Ba2S2SnTe2 (P2_1/m) by r²SCAN+rVV10 -> m*h,b 0.30 m_e, effective mass of holes at 4° to the ab-plane normal 1.2 m_e, hole effective mass at 4 degrees from the crystallographic a direction 1.3 m_e
LaYO3 (lanthanum yttriate) (C2) by r2SCAN meta-GGA -> average La Bader charge 2.09 e, average Y Bader charge 2.22 e, average O Bader charge -1.44 e
IrMn3Zr2 (R-3m) by r2SCAN meta-GGA -> ρλ product along the least favorable axis 14.0 ×10⁻¹⁶ Ω m², current spin polarisation P 16 %
B2 ErZn (Pm-3m) by r2SCAN meta-GGA -> ωp 4.68 eV, root-mean-square Fermi velocity 4.60 ×10⁵ m/s, ρ0 × λ 11.1 ×10⁻¹⁶ Ω m²